Calculated properties

Q: What does transition-state theory on r2SCAN+rVV10 (no better than guessing on published processes) give for the initial uptake of tetrakis(dimethylamido)zirconium after the inhibitor (dimethylamino)trimethylsilane (100 Pa; a full layer wherever it stays) on bare Cu(111) against ZrO2(-111) (monoclinic, hydroxylated, 4.5 bridging OH per nm²) (10 Pa precursor partial pressure) (remark: this method missed its lab check on sticking probabilities; first steps on ideal surfaces, not a film's selectivity; this approach missed its lab check on selectivity)?
A: The log10 of the ratio of the uptake rate on Cu(111) to that on ZrO2 at 150 °C is 45.6.